gas-phase protolysis Pt(CH3O)(MeCp)(CH3)2 + CH3OH → Pt(CH3O)2(MeCp)(CH3) + CH4
functional: transition-state theory with Eckart tunneling on PBE0-D3(BJ)//ωB97X-D3(BJ)
remark: the same calculation in ωB97M-V missed its lab check on rates; part of the path wasn't followed, so the barrier may be higher
log10(k$_∞$/cm³ molecule⁻¹ s⁻¹) at 100 °C: -35.3
log10(k$_∞$/cm³ molecule⁻¹ s⁻¹) at 200 °C: -31.0
log10(k$_∞$/cm³ molecule⁻¹ s⁻¹) at 300 °C: -28.1
log10(k$_∞$/cm³ molecule⁻¹ s⁻¹) at 400 °C: -26.0

alpha-germanium, P$_{\mathrm{Ge}}$-V$_{\mathrm{Ge}}$ associate, total magnetic moment 1 μB for q = -2 and 0 μB for q = -3
functional: HISS
remark: such barriers missed their lab check, and real ones can be far lower
classical barrier to electron trapping by the defect in charge state -2, from configuration-coordinate curves: 0.02 eV
Marcus activation energy for electron capture by the defect in charge state -2: 0.03 eV

InGaZnO$_4$ in a low-density amorphous state at 5.24 g/cm³, hydroxyl's O at interstitial H (charge -1; with two electrons trapped on metals)
functional: r²SCAN
remark: such values missed their lab check; a learned potential made the glass; some sites may ionize in a larger cell; some sites aren't minima in HSE06; most sites include a lasting rearrangement of the glass; most sites are probably less stable than at charge +1
mean absolute nuclear quadrupole coupling constant C_Q of oxygen-17 across 34 sites: 6.13 MHz
34-site minimum of the magnitude of C_Q = eQV_zz/h for O-17: 3.94 MHz
highest absolute value of C_Q(¹⁷O) across 34 sites: 7.43 MHz
1σ width of the distribution of oxygen-17 quadrupolar coupling (C_Q) magnitudes over 34 sites: 0.89 MHz

zinc-blende aluminum antimonide, Au$_{\mathrm{i}}$
functional: HSE
remark: a lower state may be missing; a further charge may be stable; this method missed its lab check
highest stable charge state: 1 e
lower limit of the stable charge states: -1 e

pristine CoSi$_2$(111) terminated by a complete Si–Co–Si triple layer, Mo atom (in Cl2MoO; bonded to O and 2 Cl, and to 3 Si and 2 Co of the surface) of reacted MoOCl4 (split into Cl2MoO (on Co and Si), Cl (on Si) and Cl (on Co and Si)), areal coverage of 0.91 per square nanometer
functional: PBEsol ΔSCF on r²SCAN+rVV10 geometries
remark: not checked against measurements; other products may be lower; less sure for a transition metal in a compound
Mo 3d5/2 CLS after adding the surface's pre-adsorption work function (ref. Mo bonded to O and 4 Cl in MoOCl$_4$ gas): -6.00 eV

Cl diffusion along the Rh(111)/Si-terminated 3C-SiC(111) coincidence interface, 4:3 coincidence cell, rotation angle 30°, SiC strained by 0.7% and 0.7%
functional: r²SCAN
remark: this method missed its lab check; an idealized interface
relative energy of substitutional Cl, referenced to the most stable Cl state there: 0.07 eV
energy of the Cl_Rh–V_Rh pair relative to the most stable Cl state there: 0.00 eV
relative energy of the Cl interstitial or interstitialcy, referenced to the most stable Cl state there: 2.03 eV

rutile GeO$_2$, clean (110) surface, ordered monolayer of the amine C4H11N (R-NH2 → RNH2*, R = butyl), surface density 2.8 molecules per nm², 1 in each cell
functional: rev-vdW-DF2
remark: this kind of calculation missed its lab check; sensitive to the slab's thickness
monolayer thickness (top atom of the uncoated surface to top atom of the molecules, excluding H): 3.1 Å

β-Si3N4(0001) with 6.0 NH2 and 6.0 NH per nm², etch step (*N)2(*NH)SiH + HCl(g) → (*N)2(*NH)SiCl + H2(g) (HCl replacing H), 1.50 nm² cell
functional: transition-state theory on rev-vdW-DF2//r²SCAN+rVV10
remark: r2SCAN+rVV10 missed its lab check on barriers; a higher saddle may lie on the way
base-10 logarithm of the reaction rate in s⁻¹ per unoccupied site, starting from the gaseous reactant at 1 Torr and 250 °C: -5.2
base-10 logarithm of the reaction rate in s⁻¹ per unoccupied site, starting from the gaseous reactant at 1 Torr and 600 °C: -1.8

O-vacancy defect close to the Al$_2$O$_3$ (amorphous)/ZnO(11-20) heterointerface, at a depth of 3.5 Å in amorphous Al$_2$O$_3$ from interface 2, 3-fold coordinated by Al
functional: HSE
remark: one site in one model
net spin polarization N↑ − N↓ in charge state +1: 1 μB
R$_{min}$(Al-Al) across the vacancy (charge +1): 2.98 Å
Hirshfeld spin moment of the Al atom carrying the most spin, charge state +1: 0.35 μB

Zn at the Σ5 (310)[001] symmetric tilt grain boundary in bcc Mo, 1.27 solute atoms per nm²
functional: GGA-PBEsol
remark: the same calculation in r2SCAN missed its lab check
min. E$_{seg}$, E(most stable segregation site) − E(most stable site in bulk Mo): -0.30 eV

sinoite (disilicon dinitride oxide), Fe$_{\mathrm{Si}}$, total magnetic moment 3 μB for q = +1 and 4 μB for q = 0
functional: HISS
remark: the spin is unsure; such barriers missed their lab check, and real ones can be far lower
classical barrier for hole capture at charge state 0 (configuration-coordinate diagram): 0.02 eV
Marcus barrier height for hole trapping at the defect with charge 0: 0.02 eV

I/Si(100), coverage 3.4 I nm⁻², adsorbed on the clean p(2×2) buckled-dimer reconstruction, removal of one surface atom as SiI2(g), lateral cell area of 1.18 nm²
functional: r²SCAN+rVV10
remark: not checked against measurements; an upper bound
E$_{rem}$, lowest value among the sites found, any ligands sourced from the surface: 5.77 eV

H interstitial in amorphous In-Sn-O (In:Sn = 5:1), mean across 3 OH sites, each with 1 In and 1 Sn next to its O, Fermi level at the bottom of the conduction band, with respect to ½H$_2$
functional: HSE
remark: a learned potential made the glass; not checked against measurements
E^f (q = +1): -1.31 eV

monoclinic zirconium oxide (space group No. 14), Al$_{\mathrm{Zr}}$-H$_{\mathrm{i}}$ associate, charge -1, spin 1/2, about C1 symmetry, nucleus: O with 4 Zr at 2.16 to 2.28 Å, 2.18 Å from the atom with the most spin
functional: DD-PBE0 on HSE06 geometries
remark: this charge is never the stable one; the sign means little, as η is near 1
¹⁷O C$_Q$: 0.44 MHz

polar orthorhombic hafnium dioxide (space group No. 29), Ti$_{\mathrm{Hf}}$, charge +2, spin 1, about C1 symmetry, nucleus: O with 1 Ti at 2.07 Å, 2 Hf at 2.14 to 2.31 Å and 1 O at 2.24 Å, 2.62 Å from the atom with the most spin
functional: HSE
remark: a lower, rearranged state exists; the electron may be partly the host's own
¹⁷O HFC principal value A$_{ii}$ (lowest in magnitude): 1.24 MHz
intermediate-magnitude principal value of the ¹⁷O hyperfine tensor: 9.26 MHz
¹⁷O A-tensor eigenvalue of largest magnitude: -111 MHz
core contribution to the ¹⁷O Fermi contact term: 36.7 MHz

a-In-Zn-O (cation ratio In:Zn = 5:1), O atom (bonded to 2 In and 1 Zn; 2.13 Å from the defect) at interstitial H (charge -1; as a hydroxyl; nearest metals In at 2.7 Å, In at 2.7 Å, In at 2.9 Å, In at 3.3 Å and In at 3.3 Å)
functional: LAK on r²SCAN geometries
remark: such values missed their lab check; a learned potential made the glass; metals trap two of the electrons, and in HSE06 such forms are almost never as stable as charge +1; includes a lasting rearrangement of the glass
nuclear quadrupole coupling constant C_Q of ¹⁷O: -3.68 MHz